{"compound": "gaseous AsF4", "system": "name: arsenic tetrafluoride", "method": "ωB97M-V//ωB97X-D3(BJ)", "ΔE_relax (cation, neutral geometry → cation geometry) [eV]": -2.20, "ΔE for anion relaxation from the neutral equilibrium structure [eV]": -1.18}
{"compound": "gaseous SeEt2", "system": "name: diethylselenium", "method": "ωB97M-V//ωB97X-D3(BJ)", "ΔE_relax (cation, neutral geometry → cation geometry) [eV]": -0.07}
{"compound": "gaseous MoCl4(OiPr)", "system": "name: tetrachloro(isopropoxo)molybdenum", "method": "ωB97M-V//ωB97X-D3(BJ)", "remark": "the ion is at best metastable", "ΔE_relax (cation, neutral geometry → cation geometry) [eV]": -0.31}
{"compound": "gaseous Zr(NHMe)(OMe)3", "system": "name: trimethoxo(methylamido)zirconium", "method": "ωB97M-V//ωB97X-D3(BJ)", "ΔE_relax (cation, neutral geometry → cation geometry) [eV]": -0.69}
{"compound": "gaseous BBr3(SMe2)", "system": "name: tribromo(dimethyl sulfide)boron", "method": "ωB97M-V//ωB97X-D3(BJ)", "remark": "DFT may falsely share the charge between the ion's pieces", "negative of the cation's reorganisation energy from the neutral geometry (cation fragments into a loose complex) [eV]": -0.57}
{"compound": "gaseous Mg(allyl)", "system": "name: (allyl)magnesium", "method": "ωB97M-V//ωB97X-D3(BJ)", "ΔE_relax (cation, neutral geometry → cation geometry) [eV]": -0.20, "ΔE for anion relaxation from the neutral equilibrium structure [eV]": -0.16}
{"compound": "gaseous S2Cl2", "system": "name: disulfur dichloride", "method": "ωB97M-V//ωB97X-D3(BJ)", "ΔE_relax (cation, neutral geometry → cation geometry) [eV]": -0.63, "ΔE for anion relaxation from the neutral equilibrium structure [eV]": -1.56}
{"compound": "gaseous Rh(OAc)3", "system": "name: tris(acetato)rhodium", "method": "ωB97M-V//ωB97X-D3(BJ)", "ΔE_relax (cation, neutral geometry → cation geometry) [eV]": -0.20, "ΔE for anion relaxation from the neutral equilibrium structure [eV]": -1.63}